DFT results

Within DD-PBE0 on HSE06 geometries, the Sc<sub>Mg</sub>–H<sub>i</sub> center in MgO (charge +1, spin 1/2, about C3v symmetry, nucleus: Mg with 6 O at 2.08 to 2.11 Å, 3.38 Å from the atom with the most spin, mean of 3 alike) (remark: this charge is never the stable one; the isotropic part lacks core polarization) is found to have an A<sub>iso</sub>(²⁵Mg) of -0.51 MHz and a b(²⁵Mg) = (A∥ − a)/2 of -0.20 MHz.